orthorhombic Bi<sub>2</sub>Ca<sub>4</sub>BaO<sub>2</sub> in #25 was studied in HSE, where its mean distance from Ca to its 2 nearest neighbours equals 2.428 Å.